| Formula | Symmetry | Case | Theory | Result |
|---|---|---|---|---|
| Li5NBr2 | No. 123 | - | r²SCAN+rVV10 | energy of formation -1.0 eV per atom |
| BiAg2Ba2Sb | No. 187 | - | HSE06 | computed least direct gap 0.35 eV; density 6.94 g/cm³; energy above competing phases 4 meV/atom |
| HgPtPd4Gd2 | No. 47 | - | r2SCAN | volume 18 Å³ per atom |
| TeClF5 | No. 63 | - | r²SCAN+D4 | computed band gap 4.0 eV |
| CrLaTeO6 | No. 163 | - | r2SCAN | largest atomic moment 2.40 μB; magnetisation 0.00 T; lead of parallel spins over the best other order -7 meV per magnetic atom |
| Ag2TeS3 | Cc | - | r²SCAN+rVV10 | shear modulus 12 GPa; Young's modulus 32 GPa |
| Mg2In2Se5 | C2 | - | r2SCAN | energy of formation -1.0 eV per atom |
| Ba2TiReO6 | R-3m | transition: Néel | PBE linear response, mean field | mean-field Néel temperature by linear response 716 K |
| PbNi4Co9Ca6 | No. 140 | - | r2SCAN | energy of formation -0.1 eV per atom |
| AlGaCdS4 | No. 82 | - | r²SCANh | net moment 0.0 μB per atom |
| MoV5Ge2B | No. 38 | - | r2SCAN | density 7.17 g/cm³; energy above competing phases 95 meV/atom; cohesive energy 5.19 eV/atom; states at Fermi level 0.74 per eV per atom |
| ZnHgGeS4 | No. 7 | - | HSE06 | energy of formation -0.5 eV per atom |
| InCu4Mg | No. 216 | - | r2SCAN | volume 14 Å³ per atom |
| NaBaNiH3 | P63/mmc | - | r2SCAN | volume 14 Å³ per atom |
| HS2O3Cl3 | P-1 | - | r²SCAN+D4 | energy of formation -0.6 eV per atom |
| RhTe6 | No. 148 | - | r²SCAN+rVV10 | energy of formation -0.2 eV per atom |
| CrMnLi4N4 | No. 59 | - | r2SCAN | density 3.17 g/cm³; energy above competing phases 24 meV/atom; cohesive energy 3.95 eV/atom |
| MoV2O6 | No. 14 | - | r²SCAN+U | largest atomic moment 1.03 μB; magnetisation 0.50 T; lead of parallel spins over the best other order 10.8 meV per magnetic atom |
| Ra2SI2 | No. 164 | - | r2SCAN | energy of formation -2.0 eV per atom |
| Cd3Au5Ca4 | No. 6 | - | r2SCAN | computed band gap 0.0 eV |
| MgCa2P2 | No. 26 | - | r2SCAN | volume 24 Å³ per atom |
| GdLaNa2Te4 | No. 166 | - | r²SCAN+rVV10 | largest atomic moment 7.03 μB; magnetisation 0.00 T; lead of parallel spins over the best other order -1 meV per magnetic atom |
| Al2Mn2MoSi4 | No. 21 | - | r2SCAN | density 5.49 g/cm³; cohesive energy 4.47 eV/atom |
| S8O | No. 29 | - | HSE06 | computed least direct gap 3.16 eV |